First-principles data

According to RPBE on rescaled r2SCAN geometries, O(i) in Re (rhenium) (space group P63/mmc, no. 194) (ground-state configuration, O adjacent to 4 Re, O2 gas as the O reservoir) (remark: the same calculation in r2SCAN missed its lab check on heats of solution) has a solution energy (without zero-point energy) of 0.58 eV and a solution energy (with zero-point energy from r2SCAN) of 0.66 eV.
According to r2SCAN, N(i) in WC (tungsten carbide) (space group P-6m2, no. 187) (lowest-energy site, kick-out configuration with N on the C site, N coordinated by 1 C, host C displaced from lattice sites, N referenced to N2 gas) (remark: not checked against measurements) has a solution energy (without zero-point energy) of 3.87 eV and a solution energy (with zero-point energy) of 3.96 eV.
According to r2SCAN, Cd on N's site in ZrN (space group Fm-3m) (rich limits set by the pure elements or spontaneous vacancies, ignoring other compounds) (remark: not checked against measurements) has a solution energy (Zr-rich, Cd from bulk Cd) of 6.38 eV and a solution energy (N-rich, Cd from bulk Cd) of 8.60 eV.
According to r2SCAN, In on Nb's site in NbN (space group P-6m2) (remark: not checked against measurements) has a solution energy (against bulk In and bulk Nb) of 5.17 eV.
According to r2SCAN, an extra W atom in borosilicate glass with four B to 15 Si (charge +3, Fermi level at mid-gap, mean over cells' lowest sites) (remark: not checked against measurements; the glass is a bond-switching model) has a solution energy (against bulk W) of 10.28 eV and a solution energy (against a free W atom) of 2.35 eV.
At the DD-PBE0 on r2SCAN geometries level, an excess Ir atom in non-crystalline Si2N2O (q = +2, midgap Fermi level, mean over the most stable site in each supercell) (remark: not checked against measurements; a learned potential made the glass; the guest binds to a flaw of the glass in some cells) shows a solution energy (against a free Ir atom) of -0.95 eV.
At the r2SCAN level, Zn(N) in V2N (divanadium nitride) (space group P-31m, no. 162) (most stable of the symmetry-inequivalent sites, chemical-potential limits from the pure elements or the onset of spontaneous vacancies, other compounds neglected) (remark: not checked against measurements) shows a solution energy (V-rich, Zn from bulk Zn) of 3.79 eV and a solution energy (N-rich, Zn from bulk Zn) of 7.07 eV.
According to PBEsol on r2SCAN geometries, an excess La atom in non-crystalline Ta75Si25 (initial guess: largest voids, structure relaxed, mean across sites) (remark: not checked against measurements; a learned potential made the glass) has a solution energy (against bulk La) of 2.89 eV.